First-principles data

## Al4SrO7 (space group C2/c), Rb_Sr center, 1 in 4
DFT (LDA) results
total spin magnetic moment of the cell: 1 Bohr magnetons
maximum atom-resolved spin moment: 0.397 Bohr magnetons

## Sn3GeSi10 (space group R3m), v_Si^0 center (site 7 of 10), 42-atom cell
DFT (r2SCAN) results
total spin magnetic moment of the cell: 0.000 Bohr magnetons
maximum atom-resolved spin moment: 0.000 Bohr magnetons

## Co3Al3Si (space group R-3m), neutral Si interstitial, 28-atom cell
DFT (r2SCAN) results
remark: doubtful
total spin magnetic moment of the cell: 6.549 Bohr magnetons

## SnSc6MgN8 (space group P-42m), Si_N center (next to 1 Mg and 3 Sc), 1 in 16
r²SCAN+D3(BJ)-ATM results
total spin magnetic moment of the cell: 1 Bohr magnetons
maximum atom-resolved spin moment: 0.303 Bohr magnetons

## Mn2FeS4 (space group Cm), Fe_Mn^0 center (4-fold site), 28-atom cell
HISS results
total spin magnetic moment of the cell: 0.925 Bohr magnetons
maximum atom-resolved spin moment: 4.195 Bohr magnetons

## IrSr4O6 (space group R-3c), Ag_Ir center, 1 in 4
N12 results
total spin magnetic moment of the cell: 6 Bohr magnetons
maximum atom-resolved spin moment: 0.808 Bohr magnetons

## H2MnPCO6 (space group C2/m), As substituting for P, 1 in 4
DFT (r2SCAN) results
total spin magnetic moment of the cell: 20 Bohr magnetons
maximum atom-resolved spin moment: 4.423 Bohr magnetons

## TiLiRb2Cl6 (space group P-3m1), Rb_i^0 center, 30-atom cell
DFT (PBEsol) results
total spin magnetic moment of the cell: 4 Bohr magnetons
maximum atom-resolved spin moment: 1.040 Bohr magnetons

## ε-InSe, Re_In center (site 1 of 2), 25% Re
r²SCAN+D3(BJ) results
remark: doubtful
total spin magnetic moment of the cell: 0.285 Bohr magnetons
maximum atom-resolved spin moment: 0.195 Bohr magnetons

## PdCa4O6 (space group R-3c), N_O center, 1 in 24
DFT (PBEsol) results
total spin magnetic moment of the cell: 1 Bohr magnetons
maximum atom-resolved spin moment: 0.562 Bohr magnetons

## TeBr4 (space group C2/c), neutral Br vacancy (2-fold site), 30-atom cell
r²SCAN+rVV10 results
total spin magnetic moment of the cell: 1 Bohr magnetons
maximum atom-resolved spin moment: 0.311 Bohr magnetons

## C40 CrSi2 (space group P6222), Zn_Si center, 1 in 18
DFT (LDA) results
total spin magnetic moment of the cell: 0.001 Bohr magnetons
maximum atom-resolved spin moment: 0.000 Bohr magnetons

## MoSSe, Sb_Se center in a sheet, 1 in 12
DFT (PBEsol) results
total spin magnetic moment of the cell: 0.994 Bohr magnetons
maximum atom-resolved spin moment: 0.161 Bohr magnetons

## SnGe3Si2N8 (space group C2/m), neutral Ge vacancy (6-fold site), 28-atom cell
BEEF-vdW results
remark: doubtful: the moment doesn't fit the electron count, so bands are partly filled on this k-mesh
total spin magnetic moment of the cell: 3.159 Bohr magnetons
maximum atom-resolved spin moment: 0.381 Bohr magnetons

## InNiZrLi (space group F-43m), In_Ni^0 center, 32-atom cell
DFT (PBEsol) results
remark: doubtful: the moment doesn't fit the electron count, so bands are partly filled on this k-mesh
total spin magnetic moment of the cell: 1.571 Bohr magnetons
maximum atom-resolved spin moment: 0.130 Bohr magnetons

## AlIn5As6 (space group P31m), v_As^0 center (site 3 of 3), 36-atom cell
BLYP results
remark: doubtful
total spin magnetic moment of the cell: 0.003 Bohr magnetons
maximum atom-resolved spin moment: 0.000 Bohr magnetons

## VMoS3Te (space group P3m1), I_Te center (next to 3 Mo), 16.7% I
hybrid DFT (HSE06) results
total spin magnetic moment of the cell: 7.444 Bohr magnetons
maximum atom-resolved spin moment: 1.520 Bohr magnetons

## AuNa3K2O4 (space group C2/m), v_Na^0 center (site 1 of 2), 30-atom cell
vdW-DF2 results
total spin magnetic moment of the cell: 1 Bohr magnetons
maximum atom-resolved spin moment: 0.115 Bohr magnetons

## stannite Cu2ZnGeS4 (space group I-42m), W substituting for Zn, 1 in 4
DFT (LDA) results
remark: doubtful: the moment doesn't fit the electron count, so bands are partly filled on this k-mesh
total spin magnetic moment of the cell: 0.812 Bohr magnetons
maximum atom-resolved spin moment: 0.435 Bohr magnetons

## Al2SiO5 (space group Pnnm), Cr_Al center (6-fold site), 1 in 8
DFT (PBEsol) results
total spin magnetic moment of the cell: 3 Bohr magnetons
maximum atom-resolved spin moment: 2.438 Bohr magnetons

## SnB2TiO6 (space group R-3), vanadium-for-Ti substitution, 1 in 4
DFT (r2SCAN) results
total spin magnetic moment of the cell: 1 Bohr magnetons
maximum atom-resolved spin moment: 0.983 Bohr magnetons

## Sn4MnTe5 (space group I4), Cu_i^0 center, 30-atom cell
DFT (r2SCAN) results
remark: not the ground state; doubtful: the moment doesn't fit the electron count, so bands are partly filled on this k-mesh
total spin magnetic moment of the cell: 15.21 Bohr magnetons
maximum atom-resolved spin moment: 4.357 Bohr magnetons

## Mo2VReTe8 (space group Imm2), neutral Te vacancy (site 4 of 4), 24-atom cell
rev-vdW-DF2 results
remark: doubtful: the moment doesn't fit the electron count, so bands are partly filled on this k-mesh
total spin magnetic moment of the cell: 0.773 Bohr magnetons
maximum atom-resolved spin moment: 0.702 Bohr magnetons

## Y2SiMoO8 (space group C2), Mo_i^0 center, 24-atom cell
TASK results
total spin magnetic moment of the cell: 0.000 Bohr magnetons
maximum atom-resolved spin moment: 1.079 Bohr magnetons

## Pb7SSe4Te2 (space group Fmm2), In_Pb center (site 3 of 7), 1 in 14
TASK results
remark: doubtful
total spin magnetic moment of the cell: 0.500 Bohr magnetons
maximum atom-resolved spin moment: 0.111 Bohr magnetons

## GaSc2Y2N5 (space group R-3m), v_Y^0 center, 30-atom cell
r²SCAN+rVV10 results
remark: doubtful: the moment doesn't fit the electron count, so bands are partly filled on this k-mesh
total spin magnetic moment of the cell: 1.976 Bohr magnetons
maximum atom-resolved spin moment: 0.351 Bohr magnetons

## alpha-MgLiN (space group F-43m), Pb_Li center, 1 in 16
TASK results
remark: doubtful: the moment doesn't fit the electron count, so bands are partly filled on this k-mesh
total spin magnetic moment of the cell: 0.773 Bohr magnetons
maximum atom-resolved spin moment: 0.098 Bohr magnetons

## AlAgS2 (space group P3m1), Co_Ag center, 1 in 9
DFT (LDA) results
total spin magnetic moment of the cell: 2 Bohr magnetons
maximum atom-resolved spin moment: 1.893 Bohr magnetons

## VMnP2O8F2 (space group P-1), Va_O^0 center (site 2 of 4), 28-atom cell
DFT (PBEsol) results
total spin magnetic moment of the cell: 10 Bohr magnetons
maximum atom-resolved spin moment: 3.369 Bohr magnetons

## Al4CoRh3 (space group P4/mmm), Pb_Al center (8-fold site), 1 in 16
hybrid DFT (HSE06) results
remark: doubtful
total spin magnetic moment of the cell: 4.436 Bohr magnetons

## NbCoSr2O6 (space group Fm-3m), Hf_Nb center, 1 in 4
DFT (PBEsol) results
total spin magnetic moment of the cell: 1 Bohr magnetons
maximum atom-resolved spin moment: 0.238 Bohr magnetons

## Zn3N2 (space group Ia-3), Co substituting for Zn, 1 in 24
DFT (r2SCAN) results
total spin magnetic moment of the cell: 3.074 Bohr magnetons
maximum atom-resolved spin moment: 2.350 Bohr magnetons